Calculated properties

| Compound | Space group | Functional | Total magnetic moment per atom [μ_B/atom] |
|---|---|---|---|
| rhombohedral ZrTaMn4 | R3m | r²SCAN | 0.8 |